Ti3CuAl2 [P2/m] was studied in EAM (force field), where its B0 equals 100 GPa.
ordered Al₂Se₁.₅S₁.₅ [#1] was studied in r2SCAN, where its mean atomic volume equals 23.7 Å³/atom.